Computed values

| compound | space group | case | functional | remark | result |
|---|---|---|---|---|---|
| Cu2HfP2 | P-3m1 | at 2 GPa | r²SCAN-L | - | atomic volume 15 Å3/atom |
| Ta2TiCo9 | P-3m1 | - | PBEsol+SOC | - | average DOS within approximately ±0.4 eV of the Fermi level 1.232 states/eV per atom |
| LaSr4 | R-3m | - | AM05 | without LO-TO splitting | highest Γ-point phonon frequency 110 1/cm |
| As1 Ga1 In1 S3 Sc1 | Cm | - | r2SCAN | doubtful | hole effective mass (harmonic mean over directions) 0.517 mₑ |